Computed values

Crystal	System	Theory	Remark	Energy of the crystal that it was cut from relative to the bulk monoclinic (P21/c) phase [meV per cation]
a free-standing (100) film of 8 cation layers cut from tetragonal (P42/nmc) HfO2	indexed on a 3.6 × 3.6 × 5.2 Å cell, with 1 × (O added as a peroxide) on each face per 37 Å² cell	HSE06 on r2SCAN+rVV10 geometries	not checked against measurements	154.7
Pca2_1 Hf$_{0.5}$Zr$_{0.5}$O$_2$ (101) slab in vacuum (8 cation layers)	polar axis along c, alternating Hf and Zr planes, 4 H$_2$O adsorbed per 37 Å² surface cell on each side	one-shot HSE06 on r2SCAN+rVV10 orbitals and geometries	not checked against measurements	66.1
unsupported (001) nanosheet comprising 4 cationic layers of orthorhombic Pbcn-ZrO$_2$	indices based on a 5.0 × 5.6 × 5.2 Å unit cell, bare surfaces	r2SCAN on r2SCAN+rVV10 geometries	not checked against measurements	125.9